Computed values

| Compound | Method | Remark | Result |
|---|---|---|---|
| asymmetric 73° grain boundary (4 -1 -3)/(-2 1 15) in D023 Al3Zr | DFT-r2SCAN | - | areal excess volume 0.38 Å; minimum Al-Al distance 2.45 Å; closest Al-Zr approach 2.68 Å; minimum Zr-Zr distance 3.06 Å |
| the asymmetric 88° grain boundary (-3 -4 1)/(1 2 -1) in FeB-type TiSi | DFT-r2SCAN | - | areal excess volume 0.14 Å; minimum Si-Si distance 2.25 Å; closest Si-Ti approach 2.40 Å; minimum Ti-Ti distance 2.80 Å |
| asymmetric 35.4° grain boundary (1 -4 1)/(-11 -4 5) (Σ27) in fcc Rh | DFT-r2SCAN | - | areal excess volume 0.34 Å; minimum Rh-Rh distance 2.44 Å |
| asymmetric 65° grain boundary (5 -2 11)/(-6 -1 9) in D022 Al3Ti | DFT-r2SCAN | without spin, though a magnetic state lies lower | areal excess volume 0.28 Å; minimum Al-Al distance 2.54 Å; closest Al-Ti approach 2.55 Å; minimum Ti-Ti distance 2.75 Å |
| asymmetric 26.5° grain boundary (7 -12 4)/(-13 -6 2) (Σ19) in fluorite CoSi2 | DFT-r2SCAN | - | areal excess volume 0.16 Å; minimum Si-Si distance 2.30 Å; closest Si-Co approach 2.16 Å; minimum Co-Co distance 2.48 Å |
| asymmetric 44.4° grain boundary (1 -11 5)/(-1 -1 1) (Σ21) in CsCl-type RuAl | DFT-r2SCAN | - | areal excess volume 0.34 Å; minimum Al-Al distance 2.55 Å; closest Al-Ru approach 2.32 Å; minimum Ru-Ru distance 2.43 Å |
| fault with a displacement of approximately [0.7 -0.7 0.5] that started as the 1/2[1 -1 1] antiphase boundary on the (1 1 0) plane of CsCl-type NiAl | DFT-r2SCAN | it slid to another displacement vector as it relaxed | areal excess volume 0.09 Å; minimum Al-Al distance 2.73 Å; closest Al-Ni approach 2.45 Å; minimum Ni-Ni distance 2.67 Å |
| the asymmetric 35.4° grain boundary (1 -4 1)/(-11 -4 5) (Σ27) in fcc Ir | DFT-r2SCAN | - | areal excess volume 0.39 Å; minimum Ir-Ir distance 2.48 Å |
| asymmetric 59° (-9 3 4)/(7 -1 -16) GB in C11b-WSi2 | DFT-r2SCAN | a lower structure may exist | areal excess volume 0.37 Å; minimum Si-Si distance 2.31 Å; closest Si-W approach 2.35 Å; minimum W-W distance 2.86 Å |
| the asymmetric 45.0° grain boundary (4 -4 1)/(-1 -14 10) (Σ99) in fcc Cu | DFT-r2SCAN | - | areal excess volume 0.28 Å; minimum Cu-Cu distance 2.26 Å |
| asymmetric 40.5° grain boundary (5 -14 3)/(-5 -13 6) (Σ23) in bcc W | DFT-r2SCAN | - | areal excess volume 0.32 Å; minimum W-W distance 2.51 Å |
| asymmetric 50.1° grain boundary (2 -3 0)/(-2 8 -7) (Σ39) in fluorite NiSi2 | DFT-r2SCAN | a lower structure may exist; may depend on the cell's size | areal excess volume 0.43 Å; minimum Si-Si distance 2.33 Å; closest Si-Ni approach 2.17 Å; minimum Ni-Ni distance 2.41 Å |
| asymmetric 91° (9 -1 2)/(0 1 -5) GB in C11b-MoSi2 | DFT-r2SCAN | - | areal excess volume 0.38 Å; minimum Si-Si distance 2.35 Å; closest Si-Mo approach 2.42 Å; minimum Mo-Mo distance 2.68 Å |